YAgTe2 [P-421m] by DFT-r2SCAN (remark: doubtful: it includes the strain energy of another functional's geometry) => ΔE_f -1.09 eV atom⁻¹
In6Se3TeS2 [Cm] by r²SCAN+rVV10 => ΔE_f -0.64 eV atom⁻¹
PtIr3Ge2Si2 [Pm] by WC (remark: doubtful: it includes the strain energy of another functional's geometry) => ΔE_f -0.56 eV atom⁻¹
In2Ga6P6SbAs [P1] by DFT-r2SCAN => ΔE_f -0.41 eV atom⁻¹
In3As2P [Cmc21, orthorhombic] by BLYP+D3(BJ) => ΔE_f -0.22 eV atom⁻¹
Si2GeS6 [C2] by DFT-PBEsol => ΔE_f -0.46 eV atom⁻¹
TaMoCN [P3m1, trigonal] by PET-MAD-S 1.6 (machine-learned potential) => ΔE_f -0.49 eV atom⁻¹
Sc2AlN3 [Cmc21] by DFT-PBEsol => ΔE_f -1.72 eV atom⁻¹
molybdenum sulfide selenide [C2/m, monoclinic], 2D slab, 1 ML by optB86b-vdW (remark: doubtful: it includes the strain energy of another functional's geometry) => ΔE_f -0.80 eV atom⁻¹
Ag3In4Sb [Pm, monoclinic] by DFT-r2SCAN => ΔE_f 0.02 eV atom⁻¹
TiVRuC [P-3m1, trigonal] by DFT (LDA) (remark: doubtful: it includes the strain energy of another functional's geometry) => ΔE_f -0.51 eV atom⁻¹
Ga3Al2P3As2 [Imm2, orthorhombic] by DFT-PBE (remark: doubtful: it includes the strain energy of another functional's geometry) => ΔE_f -0.44 eV atom⁻¹
Ga6P3Sb2As [Pm, monoclinic] by DFT (LDA) (remark: doubtful: it includes the strain energy of another functional's geometry) => ΔE_f -0.25 eV atom⁻¹
Ti3SnO8 [P3m1] by MACE-MPA-0 (machine-learned potential) => ΔE_f -2.73 eV atom⁻¹
lanthanum scandate [R-3c, rhombohedral] by LAK => ΔE_f -3.90 eV atom⁻¹
ordered Si0.125Ge0.875 [P-43m, cubic] by PET-OMat-S (machine-learned potential) => ΔE_f 0.01 eV atom⁻¹
ThTe2I2 [C2/m, monoclinic] by rVV10 => ΔE_f -1.19 eV atom⁻¹
Ga4Al2SbAs5 [Cm, monoclinic] by DFT-PBEsol => ΔE_f -0.29 eV atom⁻¹
Y3In2Ga3N8 [Cm] by DFT-PBE (remark: doubtful: it includes the strain energy of another functional's geometry) => ΔE_f -0.47 eV atom⁻¹
B2 iron monoaluminide by PET-OMat-S (machine-learned potential) => ΔE_f -0.33 eV atom⁻¹ [lab value: formation enthalpy -50 kJ/mol (B2)]
In2Al5Ga3N10 [Pm, monoclinic] by AM05 (remark: doubtful: it includes the strain energy of another functional's geometry) => ΔE_f -0.68 eV atom⁻¹
AgGaSeTe [P3m1, trigonal] by DFT-PBEsol => ΔE_f -0.16 eV atom⁻¹
Sc3Al2N5 [C2/m] by optB88-vdW (remark: doubtful: it includes the strain energy of another functional's geometry) => ΔE_f -1.81 eV atom⁻¹
RuSn2 [I4/mcm, tetragonal] by DFT-PBEsol => ΔE_f -0.19 eV atom⁻¹